DFT results

## beta-Si3N4 (P63/m), Si on N's site next to a vacancy of N, on the N site with 3 Si neighbours at a mean 1.73 Å and the N site with 3 Si neighbours at a mean 1.74 Å, net spin 0 μB at charge +2 and 1 μB at charge +1, in a metastable form at charge +2
DD-r²SCAN + one-dimensional multiphonon theory with HSE06 coupling results
remark: from an extrapolated curve; depends on where the coupling is taken; such values missed their lab check badly, and real capture can be far faster
direct multiphonon-emission cross section for valence-band hole capture at 300 K, q = +1: 1.3e-20 cm²

## HfO2 (Pca21), Lu(Hf) defect, μ_tot(q = 0) = 1 μB, μ_tot(q = -1) = 0 μB
DD-r²SCAN + one-dimensional multiphonon theory with HSE06 coupling results
remark: the same atoms are lower as another defect; from an extrapolated curve; near or past the s-wave limit, so it only shows fast capture; such values missed their lab check badly, and real capture can be far faster
direct multiphonon-emission cross section for valence-band hole capture at 300 K, q = -1: 4.5e-13 cm²